DFT results

formula & space group & case & functional & remark & result \\
\hline
TaCr$_3$S$_8$ & R-3m & neutral chromium self-interstitial ($\mathrm{Cr_{i}}$), supercell of 24 atoms & DFT-PBEsol & - & density of states within about 0.4 eV of the Fermi level 0.450 states/eV per atom; spin polarisation near the Fermi level 47.97 %; net spin moment of the cell 18.3 μB; largest spin moment on one atom 2.588 μB \\
strontium dialuminate (SrAl$_4$O$_7$) & C2/c & hafnium atom occupying a strontium lattice site (HfSr), 1-in-4 replacement & r2SCAN+D3(BJ)-ATM & - & substitution energy 5.54 eV \\
Ca$_3$IrIn$_3$Ge$_2$ & P-62m & (10-10)-oriented surface, 12.6 Å slab & DFT-PBEsol & - & surface energy 0.96 J/m2 \\
Y$_3$Mn$_2$Ni$_7$ & C2/m & rhenium atom occupying a manganese lattice site (ReMn), 1-in-6 replacement & SOGGA11 & - & density of states within about 0.4 eV of the Fermi level 0.981 states/eV per atom; spin polarisation near the Fermi level -7.84 %; net spin moment of the cell 13.6 μB; largest spin moment on one atom 2.481 μB \\
Sr3Mn2O7 & I4/mmm & - & BEEF-vdW & not the ground state & largest spin moment on one atom 2.628 μB \\
FeSi-type PdAl & - & molybdenum atom occupying an aluminum lattice site (MoAl), 1-in-16 replacement & DFT-PBEsol & - & lattice constant a 4.864 Å; mean distance from the doped site to its 7 nearest neighbours 2.651 Å; change in volume per atom 0.842 % \\
TaBSe & R-3m & sheet, 2-layer stack & rev-vdW-DF2 & - & density of states within about 0.2 eV of the Fermi level 0.203 states/eV per atom \\
Ga7As3Sb4 & Cm & neutral Sb-on-Ga antisite (site 4 of 7), 42-atom cell, from the pure elements & hybrid DFT (HSE06) & doubtful: it includes the strain energy of another functional's geometry & defect formation energy 1.91 eV \\